{"compound": "Zn4GeO6", "space_group": "I-42d, No. 122", "system": "temperature: 300, bands: hse06, carriers: electrons, doping: 19", "method": "r²SCAN's bands fitted to HSE06's (without spin-orbit coupling)", "HSE06 band gap of the band structure used [eV]": 3.29}